* FeZn2 (space group I41/amd), (001) surface, film thickness 10.9 Å: r2SCAN net spin moment 0.9 μB per atom